DFT results

formula & space group & theory & result \\
\hline
Pb$_3$IrO$_7$ & Cmcm & r²SCAN & unsigned on-site spin magnetic moment (Ir, w/ SOC) 0.33 Bohr magnetons \\
Y$_3$BiSe & Pnma & r²SCAN+rVV10 & Bader partial charge averaged over Y sites 1.26 e; Bader partial charge averaged over Bi sites -2.01 e; Bader partial charge averaged over Se sites -1.76 e \\
Mn$_4$Co$_8$Ga$_3$As & R$\bar{3}$m & r²SCAN & bulk elastic modulus 198 GPa \\
CuGeF$_6$ & P$\bar{1}$ & HSE06 & computed E$_g$ (direct) 4.84 eV \\
La$_2$Ir$_4$AgGe$_3$ & P$\bar{4}$m2 & r²SCAN & intraband plasma frequency 3.25 eV; rms band velocity at the Fermi level 4.02 ×10⁵ m/s; ρλ 19.9 ×10⁻¹⁶ Ω m²; lowest free-carrier plasma energy 2.37 eV; plasma frequency along the direction where it is highest 3.61 eV; ρλ product along the best axis 16.4 ×10⁻¹⁶ Ω m² \\
Te$_3$Se & Cmmm & r²SCAN+rVV10 & shortest Te–Se bond length 3.06 Å \\
Ca$_2$LaZn$_3$ & P4/mmm & r²SCAN & bulk modulus 39.2 GPa \\
Ba3BiP & Pnma & r²SCAN+rVV10 & ΔE$_f$ -1.22 eV per atom \\